First-principles data

Q: What does DFT (r2SCAN) give for the lanthanum gallium oxide La4Ga6O15 (Ima2, No. 46)?
A: The dh is 1.0 pC/N, the minimum principal piezoelectric strain coefficient for a field along the polar axis is -0.54 pC/N, the maximum shear piezoelectric coefficient is 25.8 pC/N and the maximum thickness-shear electromechanical coupling coefficient k² is 9.3 %.

Q: What does DFT (r2SCAN) give for ScSbO3 (R3m, No. 160)?
A: The dh is 9.4 pC/N, the minimum principal piezoelectric strain coefficient for a field along the polar axis is 2.4 pC/N, the maximum shear piezoelectric coefficient is 50.8 pC/N and the maximum thickness-shear electromechanical coupling coefficient k² is 31.5 %.

Task: estimate the DFT (r2SCAN) result for Na2CdSiO4 (I-42m, No. 121).
Answer: dh 0.0 pC/N, maximum shear piezoelectric coefficient 20.2 pC/N and maximum thickness-shear electromechanical coupling coefficient k² 18.3 %

Task: estimate the DFT (r2SCAN) result for MgCd2Se2S (Cmc21, No. 36).
Answer: dh 0.2 pC/N, minimum principal piezoelectric strain coefficient for a field along the polar axis -3.9 pC/N, maximum shear piezoelectric coefficient 11.8 pC/N, maximum thickness-shear electromechanical coupling coefficient k² 3.5 % and figure of merit for sensing in a substrate-clamped film 4.2 GV/m

Task: estimate the DFT (r2SCAN) result for C-type gallium metaphosphate.
Answer: dh 0.258 pC/N, maximum shear piezoelectric coefficient 0.8 pC/N and maximum thickness-shear electromechanical coupling coefficient k² 0.0 %

Q: What does DFT (r2SCAN) give for LiNbO3-type zinc metastannate?
A: The dh is 3.83 pC/N, the minimum principal piezoelectric strain coefficient for a field along the polar axis is 0.4 pC/N, the maximum shear piezoelectric coefficient is 5.9 pC/N and the maximum thickness-shear electromechanical coupling coefficient k² is 2.4 %.

Task: estimate the DFT (r2SCAN) result for the lutetium gallium oxide LuGaO3 (P63cm, No. 185).
Answer: dh 0.079 pC/N, minimum principal piezoelectric strain coefficient for a field along the polar axis -0.2 pC/N, maximum shear piezoelectric coefficient 0.7 pC/N and maximum thickness-shear electromechanical coupling coefficient k² 0.1 %

Q: What does DFT (r2SCAN) give for zinc blende cadmium(II) sulfide (F-43m, No. 216)?
A: The dh is 0.0 pC/N, the maximum shear piezoelectric coefficient is 11.4 pC/N, the maximum thickness-shear electromechanical coupling coefficient k² is 4.0 % and the figure of merit for sensing in a substrate-clamped film is 3.99 GV/m.

Q: What does DFT (r2SCAN) give for La10Bi8O27 (P1)?
A: The dh is 5.1 pC/N, the maximum shear piezoelectric coefficient is 5.0 pC/N and the maximum thickness-shear electromechanical coupling coefficient k² is 0.4 %.

Task: estimate the DFT (r2SCAN) result for Zn2InPN4 (Pmn21, No. 31).
Answer: dh 0.5 pC/N, minimum principal piezoelectric strain coefficient for a field along the polar axis -2.45 pC/N, maximum shear piezoelectric coefficient 6.6 pC/N and maximum thickness-shear electromechanical coupling coefficient k² 3.9 %

Task: estimate the DFT (r2SCAN) result for Ba2Lu2O5 (Ima2).
Answer: dh 3.2 pC/N, minimum principal piezoelectric strain coefficient for a field along the polar axis -3.6 pC/N, maximum shear piezoelectric coefficient 9.7 pC/N, maximum thickness-shear electromechanical coupling coefficient k² 2.5 % and figure of merit for sensing in a substrate-clamped film 5.0 GV/m

Q: What does DFT (r2SCAN) give for betaII-lithium zinc silicate?
A: The dh is 0.1 pC/N, the minimum principal piezoelectric strain coefficient for a field along the polar axis is -4.0 pC/N, the maximum shear piezoelectric coefficient is 9.5 pC/N and the maximum thickness-shear electromechanical coupling coefficient k² is 8.25 %.